Calculated properties

wurtzite GaN (P63mc), cadmium incorporated on the gallium sublattice complexed with magnesium incorporated on the gallium sublattice (Cd_Ga–Mg_Ga), charge 0, spin 1, about Cs symmetry, nucleus: Ga with 4 N at 1.92 to 1.94 Å, 1.92 Å from the atom with the most spin, mean of 2 alike by HSE06 -> ⁶⁹Ga nuclear quadrupole coupling eQV_zz/h 8.06 MHz, EFG asymmetry parameter η 0.47, ∫(ρ↑ − ρ↓) dV over the atom's Voronoi cell -0.006 electrons, PAW-sphere s spin population of the atom -0.006 electrons, integrated p spin density inside the atomic PAW sphere -0.010 electrons, d-projected spin magnetization within the atom's PAW sphere 0.009 electrons